Calculated properties

| Compound | System | Functional | Remark | E_rel vs. the preferred configuration of 3m site symmetry [eV] | Mean radius R_1 of the first coordination shell of In [Å] | Shortest In nearest-neighbor distance [Å] | d_max(In–NN) [Å] | In off-centering distance [Å] | Magnetic moment per dopant atom [Bohr magnetons] |
|---|---|---|---|---|---|---|---|---|---|
| 4H-SiC (space group P6₃mc) with 0.781% of the Si atoms replaced by In (3.8×10²⁰ cm⁻³) | periodic array of neutral dopants, site beside 4 C (hexagonal), at the undoped r2SCAN lattice, a competing form, moved to the site beside 4 C (quasi-cubic), site symmetry 3m | DFT-r2SCAN | not checked against measurements | 0.04 | 2.127 | 2.111 | 2.133 | 0.02 | 0.26 |